Simulation summary

With HSE06 hybrid DFT, we obtain for an In dangling bond (backed by two P and one O) with added F near the interface of HfO2 on In-terminated InP(001) (1.0 Å into the InP from interface 2, the lower cation-terminated (001) face of InP against HfO2) (remark: one site in one model; one charge is only metastable; a lower structure may be missing; the passivant also bonds to other atoms; its depth differs with its charge; this method missed its lab check) an E$_{t}$ − E$_{v}$ (+1/0), InP of -0.53 eV. Calculations on an O-vacancy defect close to the Al$_{2}$O$_{3}$-on-InP(001) interface (InP termination: In) (3.3 Å into the amorphous Al2O3 from interface 2, the lower cation-terminated (001) face of InP against Al2O3, at a site bonded to 3 Al) with HISS (remark: one site in one model; one charge is only metastable; a nearby site is lower; a lower state of another sort isn't counted; includes a wider rearrangement of the stack; a lower structure may be missing; the same calculation in HSE06 missed its lab check) yield an E$_{t}$ − E$_{v}$ (+2/+1), InP of 2.43 eV and an E$_{t}$ − E$_{v}$ (+2/0), InP of 1.84 eV.